First-principles data

Task: estimate the MS1 result for InGa2P3 (Cmc21, orthorhombic) (biaxially strained by -2.4% in the (100) plane).
Answer: calculated direct band gap 1.461 eV

Q: What does PBE0 give for BiSAt (P21/m, monoclinic) (uniaxial [100] strain of +4.5%)?
A: The calculated direct band gap is 2.800 eV.

Q: What does TASK give for MgZnCuInS4 (I-4, tetragonal)?
A: The calculated direct band gap is 2.035 eV.

Task: estimate the HSE result for ordered AuAlSTe0.5Se0.5 (P1, triclinic).
Answer: calculated direct band gap 2.686 eV